First-principles data

According to GGA-PBE, a sheet of Hf2ZrSeS5 has an IP of 6.01 eV. According to WC, InScN2 [Pmmn] has a theoretical band gap of 1.75 eV. At the BLYP+D3(BJ) level, AlIn₃P₃Sb [Aem2] (remark: doubtful: the gap is so narrow that the bands may be inverted) shows an electron effective mass of 0.06 m_e. According to GGA-PBE, the (101̄0) facet of wurtzite SiGe [P6₃mc] (H-terminated 10.1 Å slab) has an IP of 4.40 eV.